Calculated properties

We ran AM05 on Co4Ni3Cu (Pmmm) (at 6 GPa) and found that its magnetic moment per atom is 1.02 μB/atom.
We ran optB86b-vdW on Mn2NiPd (P4/mmm) and found that its magnetic moment per atom is 0.00 μB/atom.
When hexagonal CrTaTe4 (#187) is calculated with rev-vdW-DF2 (remark: doubtful: the cells may be in different spin or electronic states, so their differences needn't come from the stated change), the magnetic moment per atom is 0.34 μB/atom.
We ran r2SCAN meta-GGA on tetragonal Ni2O2Se (#109) (at 4.5 GPa) and found that its magnetic moment per atom is 0.47 μB/atom.